Calculated properties

CuInSTe2Zr (No. 63) | DFT (r2SCAN) | average Bader volume per Cu atom 13.8 Å^3 | average Bader volume per In atom 26.3 Å^3 | average Bader volume per Zr atom 14.3 Å^3 | average Bader volume per Te atom 36.0 Å^3 | average Bader volume per S atom 23.8 Å^3
BaBiO6SbSr (No. 2) | DFT (r2SCAN) | average Bader volume per Ba atom 22.6 Å^3 | average Bader volume per Sr atom 17.4 Å^3 | average Bader volume per Bi atom 16.7 Å^3 | average Bader volume per Sb atom 9.1 Å^3 | average Bader volume per O atom 14.5 Å^3
C11H14Cl3NO3 (P21) | r2SCAN+rVV10 | average Bader volume per C atom 9.5 Å^3 | average Bader volume per H atom 5.6 Å^3 | average Bader volume per O atom 17.5 Å^3 | average Bader volume per N atom 13.2 Å^3 | average Bader volume per Cl atom 29.2 Å^3
Sr2BiZnO5 (Cmc21) | DFT (r2SCAN) | average Bader volume per Sr atom 16.2 Å^3 | average Bader volume per Bi atom 15.5 Å^3 | average Bader volume per Zn atom 10.5 Å^3 | average Bader volume per O atom 14.3 Å^3
CaLa4Zn5 (No. 123) | DFT (r2SCAN) | average Bader volume per Ca atom 15.8 Å^3 | average Bader volume per La atom 25.7 Å^3 | average Bader volume per Zn atom 28.4 Å^3
Cl7Cr2Cs2Rb (No. 139) | r2SCAN+U+rVV10 | average Bader volume per Cs atom 36.6 Å^3 | average Bader volume per Rb atom 26.3 Å^3 | average Bader volume per Cr atom 11.1 Å^3 | average Bader volume per Cl atom 29.3 Å^3
KAgPuTe3 (Cmcm) | r2SCAN+rVV10 | average Bader volume per K atom 22.2 Å^3 | average Bader volume per Ag atom 22.6 Å^3 | average Bader volume per Pu atom 21.8 Å^3 | average Bader volume per Te atom 42.7 Å^3
MgPd5Si2Y (No. 123) | DFT (r2SCAN) | average Bader volume per Y atom 13.5 Å^3 | average Bader volume per Mg atom 6.6 Å^3 | average Bader volume per Pd atom 19.9 Å^3 | average Bader volume per Si atom 14.9 Å^3